{"compound": "zinc blende silicon carbide", "system": "vacancy–nitrogen complex (V_Si–N_C), 3C polytype, charge 0, spin 3/2, about C3v symmetry, nucleus: C with 3 Si at 1.84 Å, with the most spin, mean of 3 alike", "method": "r²SCAN on HSE06 geometries", "remark": "a state with opposed spins is lower; not HSE06's ground state; in a test radical the isotropic part was over 25% off the all-electron value", "¹³C isotropic hyperfine parameter a_iso [MHz]": 53.1, "dipolar ¹³C hyperfine coupling constant T (A∥ = a_iso + 2T) [MHz]": 21.7}
{"compound": "quartz (silicon dioxide)", "space_group": "P3221", "system": "germanium–carbon complex (Ge_Si–C_O), charge -1, spin 1/2, about C1 symmetry, nucleus: C with 1 Si at 1.76 Å and 1 Ge at 1.82 Å, part of the defect and with the most spin", "method": "DD-PBE0 on HSE06 geometries", "¹³C isotropic hyperfine parameter a_iso [MHz]": 62.8, "dipolar ¹³C hyperfine coupling constant T (A∥ = a_iso + 2T) [MHz]": 65.8, "Voronoi spin population of the atom [electrons]": 0.829}
{"compound": "cubic diamond (carbon)", "system": "substitutional aluminum dopant, charge 0, spin 1/2, about C3v symmetry, nucleus: C with 4 C at 1.52 to 1.56 Å, 4.17 Å from the atom with the most spin, mean of 3 alike", "method": "DD-PBE0 on HSE06 geometries", "¹³C isotropic hyperfine parameter a_iso [MHz]": 0.70, "dipolar ¹³C hyperfine coupling constant T (A∥ = a_iso + 2T) [MHz]": 2.03, "Voronoi spin population of the atom [electrons]": 0.012}
{"compound": "beta-silicon nitride", "system": "vacancy–carbon complex (V_N–C_Si), charge 0, spin 1/2, on the N site with 3 Si at a mean 1.73 Å, about Cs symmetry, nucleus: C with 3 N at 1.45 to 1.46 Å, part of the defect and with the most spin", "method": "HSE06", "¹³C isotropic hyperfine parameter a_iso [MHz]": 252, "dipolar ¹³C hyperfine coupling constant T (A∥ = a_iso + 2T) [MHz]": 70.0, "Voronoi spin population of the atom [electrons]": 0.624, "s-orbital spin population in the atom's PAW sphere [electrons]": 0.046, "Np↑ − Np↓ in the atom's PAW sphere [electrons]": 0.359}